According to r2SCAN+rVV10, C8H12CdN6O4S2 in P21/c has a DOS effective mass m$_d$* of the conduction band of 3.4 m_0, a CB effective density of states at 300 K of 1.5e+20 per cm³, an energy difference between the first and second conduction bands of 0.00 eV, a hole effective mass of 5.1 m_0, a density-of-states mass m$_d$* for holes of 5.8 m_0 and an effective density of states for holes at T = 300 K of 3.5e+20 per cm³. At the r2SCAN+U level, CaMn2SnO6 in R3 shows an ab-plane hole mass of 1.1 m_0 and a m$_h$* along c of 1.1 m_0. According to r2SCAN, Ir3 Mn1 Y2 in R$\bar{3}$m has a shortest Mn–Ir bond length of 2.59 Å and a shortest Y–Ir bond length of 3.00 Å. According to r2SCAN, ordered ZnIn$_{0.5}$Ga$_{2.5}$ in Immm has a hyperbolic bandwidth of 0.00 eV and a mean imaginary dielectric constant ε₂ due to interband transitions at wavelengths of 800 to 2500 nm of 104. At the r2SCAN shifted to the HSE06 gap level, wurtzite CuH shows a computed E$_{onset}$ − E$_g$ of 0.94 eV, a photon energy hν at the 10 per micron onset of direct absorption of 2.63 eV, an α at 589 nm (direct transitions only) of 0.00 per μm and an ideal solar cell efficiency for a 0.5 μm thick absorber with direct absorption only of 7.5 %. At the r2SCAN level, Ge2 Rh8 Sn1 in Immm shows an ε″ (interband, 0.5 eV) of 92, an ε″ (interband, 0.75 eV) of 70, an ε″ (interband, 1 eV) of 64, an ε″ (interband, 1.25 eV) of 46, an ε″ (interband, 1.5 eV) of 39 and an ε″ (interband, 2 eV) of 28. At the r2SCAN level, Al1 Y6 Zn5 in Cmmm shows a bulk modulus of 65 GPa. According to r2SCAN, Co3 Mn1 Ti4 in P4/mmm has a Ti 3d PDOS at E$_F$ (states/eV/Ti atom) of 0.49, a Mn 3d PDOS at E$_F$ (states/eV/Mn atom) of 0.34 and a Co 3d PDOS at E$_F$ (states/eV/Co atom) of 0.18. According to HSE06, Fr4 P4 Rb1 in Cm has a size of the largest magnetic moment inside any phosphorus atomic sphere of 0.11 Bohr magnetons. According to r2SCAN, Al3 Pd1 Si2 Y3 in P$\bar{6}$2m (remark: metallic, and in good metals electrons carry most of the heat) has a Wiedemann–Franz estimate of κ$_e$ at T = 300 K of 15 W m-1 K-1, a K/G of 1.51, a speed of sound (longitudinal) of 6.21 km/s, a speed of sound (transverse waves) of 3.68 km/s, a mean sound velocity v$_m$ of 4.08 km/s, a θ$_D$ of 452 K and a minimum lattice thermal conductivity of 1.0 W m-1 K-1. According to r2SCAN+rVV10, C$_4$H$_6$Cl$_2$CuN$_2$O$_2$ in Pc has a principal component of the electric field gradient at the copper site of -9.41 ×10²¹ V/m², an asymmetry parameter of the electric field gradient at Cu of 0.24, an abs(C$_Q$) for Cu of 50.1 MHz and a highest nuclear quadrupole resonance frequency of copper of 25.3 MHz. According to r2SCAN+SOC, SrHfN2 in I-42d has a band gap E$_g$ including spin-orbit coupling (r2SCAN) of 2.65 eV.